Computed values

## LiLuP₂S₆ (C2/c)
r2SCAN+rVV10 results
density of states effective mass of holes: 5.6 m_e
hole effective density of states (Nv) at 300 K: 3.3e+20 cm⁻³
energy separation between the two highest valence bands: 0.00 eV

## CeSc₂Br₆ (C2/m)
r2SCAN+rVV10 results
density of states effective mass of holes: 9.1 m_e
hole effective density of states (Nv) at 300 K: 6.8e+20 cm⁻³
energy separation to the next valence band of the same spin: 0.00 eV

## BiI2Cl (C2/m)
r2SCAN+rVV10 results
density of states effective mass of holes: 1.5 m_e
hole effective density of states (Nv) at 300 K: 4.7e+19 cm⁻³
energy separation between the two highest valence bands: 0.30 eV

## Ag₃CuCl₈ (C2/m)
r2SCAN+rVV10 results
density of states effective mass of holes: 6.0 m_e
hole effective density of states (Nv) at 300 K: 3.6e+20 cm⁻³
energy separation to the next valence band of the same spin: 0.03 eV

## Ga(PHS₃)(SH) (P1)
r2SCAN+rVV10 results
density of states effective mass of holes: 5.1 m_e
hole effective density of states (Nv) at 300 K: 2.9e+20 cm⁻³
energy separation between the two highest valence bands: 0.54 eV

## PdSeBr₂ (P1̄)
r2SCAN+rVV10 results
density of states effective mass of holes: 3.8 m_e
hole effective density of states (Nv) at 300 K: 1.8e+20 cm⁻³
energy separation between the two highest valence bands: 0.01 eV

## CaMgBr₄ (C2/m)
r2SCAN+rVV10 results
density of states effective mass of holes: 1.9 m_e
hole effective density of states (Nv) at 300 K: 6.6e+19 cm⁻³
energy separation between the two highest valence bands: 0.16 eV

## ScPaBr₆ (C2/m)
r2SCAN+rVV10 results
density of states effective mass of holes: 4.5 m_e
hole effective density of states (Nv) at 300 K: 2.4e+20 cm⁻³
energy separation to the next valence band of the same spin: 0.42 eV

## MnSb2F8 (C2/m)
r2SCAN+U+rVV10 results
density of states effective mass of holes: 8.2 m_e
hole effective density of states (Nv) at 300 K: 5.9e+20 cm⁻³
energy separation to the next valence band of the same spin: 0.15 eV

## Zn(O₂)Cl₂ (P1̄)
r2SCAN+rVV10 results
density of states effective mass of holes: 19 m_e
hole effective density of states (Nv) at 300 K: 2e+21 cm⁻³
energy separation to the next valence band of the same spin: 0.01 eV

## InVF3 (C2/m)
r2SCAN+U+rVV10 results
density of states effective mass of holes: 9.6 m_e
hole effective density of states (Nv) at 300 K: 7.4e+20 cm⁻³
energy separation to the next valence band of the same spin: 0.17 eV

## In(SH)Se (Cmc2₁)
r2SCAN+rVV10 results
density of states effective mass of holes: 1.9 m_e
hole effective density of states (Nv) at 300 K: 6.8e+19 cm⁻³
energy separation between the two highest valence bands: 0.12 eV

## Ge(IO3)4 (P-1)
r2SCAN+rVV10 results
density of states effective mass of holes: 2.1 m_e
hole effective density of states (Nv) at 300 K: 7.6e+19 cm⁻³
energy separation between the two highest valence bands: 0.33 eV

## YAsSe₄ (P1̄)
r2SCAN+rVV10 results
density of states effective mass of holes: 3.1 m_e
hole effective density of states (Nv) at 300 K: 1.4e+20 cm⁻³
energy separation between the two highest valence bands: 0.20 eV

## C₈H₇BaNO₅ (P1̄)
r2SCAN+rVV10 results
density of states effective mass of holes: 16 m_e
hole effective density of states (Nv) at 300 K: 1.6e+21 cm⁻³
energy separation between the two highest valence bands: 0.01 eV

## MnSnI₄ (C2/m)
r2SCAN+U+rVV10 results
density of states effective mass of holes: 0.75 m_e
hole effective density of states (Nv) at 300 K: 1.6e+19 cm⁻³
energy separation to the next valence band of the same spin: 0.33 eV

## Sr(OH)Cl·4H₂O (P1̄)
r2SCAN+rVV10 results
density of states effective mass of holes: 16 m_e
hole effective density of states (Nv) at 300 K: 1.7e+21 cm⁻³
energy separation between the two highest valence bands: 0.01 eV

## Nb2TeS3 (Pm)
r2SCAN+rVV10 results
density of states effective mass of holes: 8.4 m_e
hole effective density of states (Nv) at 300 K: 6.1e+20 cm⁻³
energy separation to the next valence band of the same spin: 0.01 eV

## AgSnCl6 (C2/m)
r2SCAN+rVV10 results
density of states effective mass of holes: 9.1 m_e
hole effective density of states (Nv) at 300 K: 6.9e+20 cm⁻³
energy separation to the next valence band of the same spin: 0.10 eV

## AlCl2F (Immm)
r2SCAN+rVV10 results
density of states effective mass of holes: 4.3 m_e
hole effective density of states (Nv) at 300 K: 2.2e+20 cm⁻³
energy separation between the two highest valence bands: 0.27 eV

## AgTiPS₅ (P1̄)
r2SCAN+rVV10 results
density of states effective mass of holes: 4.8 m_e
hole effective density of states (Nv) at 300 K: 2.7e+20 cm⁻³
energy separation between the two highest valence bands: 0.06 eV

## C₂H₅BrN₆PbS (P2₁/c)
r2SCAN+rVV10 results
density of states effective mass of holes: 8.5 m_e
hole effective density of states (Nv) at 300 K: 6.2e+20 cm⁻³
energy separation between the two highest valence bands: 0.00 eV

## La2OSBr2 (Pmc21)
r2SCAN+rVV10 results
density of states effective mass of holes: 3.8 m_e
hole effective density of states (Nv) at 300 K: 1.9e+20 cm⁻³
energy separation between the two highest valence bands: 0.05 eV

## YIn₄Br₇ (C2/m)
r2SCAN+rVV10 results
density of states effective mass of holes: 2.0 m_e
hole effective density of states (Nv) at 300 K: 7e+19 cm⁻³
energy separation between the two highest valence bands: 0.61 eV